Simulation summary

According to rev-vdW-DF2//r2SCAN+rVV10, the reaction Ru(EtCp)2 → C14H17Ru* + H* (by C-H scission; Ru(EtCp)2 = bis(ethylcyclopentadienyl)ruthenium) at a full inhibitor layer of hexanethiol (bound by HexSH → C6H13S* + ½ H2; 6.1 per nm²), less one molecule per cell, on Cu (111), bare (1.48 nm² cell) (remark: not checked against measurements; a higher saddle may lie on the way; an unconfirmed saddle; the inhibitors move aside, over an unknown barrier) has a transition-state energy (relative to the separated reactants) of 2.69 eV, an activation barrier (from the adsorbed state) of 3.23 eV and a shift of the transition-state energy by the inhibitor (inhibited less uninhibited surface, each at its best site) of 2.35 eV.